Computed values

We ran r²SCAN shifted to the HSE06 gap on Zn2GaV3O11 [P-1] and found that its direct absorption edge (α = 1 μm⁻¹) is 4.23 eV, its calculated energy difference ΔE (absorption onset minus band gap) is 0.08 eV, its direct absorption edge (α = 10 μm⁻¹) is 4.63 eV, its direct optical absorption coefficient α at λ = 589 nm is 0.00 per μm and its ideal PCE at 0.5 μm absorber thickness (direct transitions only) is 0.0 %.
We ran r²SCAN shifted to the HSE06 gap with spin–orbit coupling on FrTl3Cl4 [Cmmm] and found that its direct absorption edge (α = 1 μm⁻¹) is 3.44 eV, its calculated energy difference ΔE (absorption onset minus band gap) is 0.08 eV, its direct absorption edge (α = 10 μm⁻¹) is 4.12 eV, its direct optical absorption coefficient α at λ = 589 nm is 0.00 per μm and its ideal PCE at 0.5 μm absorber thickness (direct transitions only) is 1.4 %.